DFT (r2SCAN) run on diffusion of the interstitial N along the coincidence interface of Al3Sc(111) with Ta-terminated WC-type TaN(0001), matched at 1:4 surface cells, rotated by 0°, TaN strained by -1.6% and -1.6% (remark: this method missed its lab check; an idealized interface) finished: segregation energy from the same defect in bulk Al3Sc (negative if bound) = -0.40 eV
DFT (r2SCAN) run on diffusion of the pair of substitutional Si and a vacancy on Al sites along the Σ5 (310)[001] symmetric tilt grain boundary in L12 Al3Sc (remark: not checked against measurements) finished: segregation energy from the same defect in bulk Al3Sc (negative if bound) = -1.62 eV